Computed values

Task: estimate the PBEsol result for O diffusion along the Σ5 (001) twist grain boundary in bcc Mo (remark: the same calculation in r2SCAN missed its lab check).
Answer: energy of substitutional O above the most favourable O configuration there 1.17 eV and interstitial oxygen energy relative to the most stable oxygen state there 0.00 eV

Task: estimate the PBEsol ΔSCF on r2SCAN+rVV10 geometries result for a C atom (in a molecule with no bond to the surface; bonded to 3 H and Si; one of 3 alike) of intact adsorbed SiMe3(OEt) on hydroxylated α-Al2O3(0001), with 15.3 bridging OH per nm² (coverage 0.73 per nm²) (remark: not checked against measurements).
Answer: core-level C 1s binding-energy shift (relative to C bonded to 3 H and Si in gaseous SiMe3(OEt)) -0.82 eV